Simulation summary

Task: estimate the RPBE result for a single W adatom on Ta(100) (remark: the same calculation in r2SCAN+rVV10 missed its lab check on metal adatoms).
Answer: atomic adsorption energy with respect to the isolated atom (negative means binding) -6.867 eV

Task: estimate the DFT-PBEsol result for an isolated B adatom on Hf(0001) (remark: not checked against measurements).
Answer: atomic adsorption energy with respect to the isolated atom (negative means binding) -6.078 eV

Q: What does DFT-PBEsol give for a single Mg adatom on W(211) (remark: the same calculation in r2SCAN+rVV10 missed its lab check on metal adatoms)?
A: The atomic adsorption energy with respect to the isolated atom (negative means binding) is -2.720 eV.

Task: estimate the r2SCAN+rVV10 result for a single Au adatom on Ir(111) with both in-plane lattice constants reduced by 1.5% (remark: this method missed its lab check on metal adatoms).
Answer: atomic adsorption energy with respect to the isolated atom (negative means binding) -3.398 eV

Task: estimate the r2SCAN+rVV10 result for an isolated Pb adatom on Al(100) (remark: this method missed its lab check on metal adatoms).
Answer: atomic adsorption energy with respect to the isolated atom (negative means binding) -3.575 eV

Q: What does DFT-PBEsol give for a single Pt adatom on Ti(0001) with both in-plane lattice constants reduced by 1.5% (remark: the same calculation in r2SCAN+rVV10 missed its lab check on metal adatoms; the program warned about an electronic state)?
A: The atomic adsorption energy with respect to the isolated atom (negative means binding) is -7.925 eV.

Q: What does RPBE give for a single adsorbed In atom on θ-TaN(0001) bearing a full NH layer at the next N positions (remark: the same calculation in r2SCAN+rVV10 missed its lab check on metal adatoms; an idealized termination)?
A: The atomic adsorption energy with respect to the isolated atom (negative means binding) is -1.174 eV.

Q: What does r2SCAN+rVV10 give for a single adsorbed titanium atom on (111)-oriented rhodium strained 1.5% in biaxial tension (remark: this method missed its lab check on metal adatoms; the slab's magnetism may be an artefact)?
A: The atomic adsorption energy with respect to the isolated atom (negative means binding) is -6.273 eV.